tetragonal YCu$_2$ScO$_2$Se$_2$ (space group P4mm, no. 99), electron transport
functional: r²SCAN + SOC
remark: The undoped crystal's own electrons and holes change the coefficient by 10 μV/K or more up to 10¹⁸ per cm³ at 900 K, and the second set's often at heavier doping and lower temperature too. Those values hang on the gap, and on giving electrons and holes the same relaxation time. r2SCAN usually makes a gap too narrow. HSE06 gives these bands a gap of 2.10 eV
absolute Seebeck coefficient S(T = 900 K) at doping level N = 1e+18 cm⁻³: -677 μV/K
absolute Seebeck coefficient S(T = 900 K) at doping level N = 1e+19 cm⁻³: -491 μV/K
absolute Seebeck coefficient S(T = 900 K) at doping level N = 1e+20 cm⁻³: -293 μV/K
absolute Seebeck coefficient S(T = 900 K) at doping level N = 1e+21 cm⁻³: -109 μV/K